1. ordered Ru2PdNiSi3.5Ge0.5 (No. 8): GAM (remark: doubtful: it includes the strain energy of another functional's geometry) excess enthalpy over a mechanical mixture of Pm Ru2PdNiGe4 and Pm Ru2PdNiSi4 10.81 meV/atom